Calculated properties

At the r2SCAN level, a (11-20)-oriented Sb3Ti5 surface (No. 193) (remark: perhaps lowered by a distortion) shows an E_surf of 1.1 J m⁻².

At the r2SCAN level, purple plague (AuAl2) (No. 225) shows a majority-minus-minority spin polarisation of the current of 0.00 %, a minimum plasma frequency over all directions of 7.77 eV, a maximum directional plasma frequency ωp,max of 7.77 eV, a ρ × λ of 10.1 10⁻¹⁶ Ω m², a ρλ along the best axis of 10.1 10⁻¹⁶ Ω m² and a resistivity scaling figure of merit ρ0 × λ (worst axis) of 10.1 10⁻¹⁶ Ω m².

At the r2SCAN level, a neutral potassium vacancy in K4(CO3)2·3H2O (No. 15) (K-rich regime) shows a formation energy E_f of 4.5 eV.

At the an optimally tuned hybrid (PBE-based) level, GeNa2O4Zn (No. 7) shows a SR exact-exchange weight from optimal tuning of 31.0 % and a spread of the WF selected for tuning of 0.90 Å².

At the the study of a defect (r²SCAN+rVV10, against HSE06's band edges) level, interstitial copper in BaS3Sn2 (No. 11) shows a defect formation energy for a midgap Fermi level, minimized over the allowed atomic chemical potentials of 0.91 eV and an interstitial E_f at EF = Eg/2 (elemental chemical potential) of 0.91 eV.

At the r2SCAN level, a (1 1 4)-oriented Ni8Si2Zn surface (No. 71) (spin-unpolarized) shows a work function of 4.8 eV.

At the r2SCAN level, Ag5GeO4 (No. 14) shows an E_f of -0.7 eV/atom.

According to HSE06+D3, KCdCl3 (Pnma) has a net spin moment of 0.0 μB per atom.

At the r²SCAN+rVV10 level, the (211) surface of LiAlGeTe4 (I-4) shows an E_surf of 0.5 J m⁻².

At the r2SCAN level, ZrVTc (Imma) shows a volume of 17 Å³ per atom.

At the RPBE level, the (001) surface of Mn11Sb8 (Pnma) shows a ΔE_S (RPBE) of -1.81 eV.

At the r²SCAN+rVV10 level, triclinic nickel metavanadate shows a modulus of rigidity of 67 GPa and a modulus of elasticity of 170 GPa.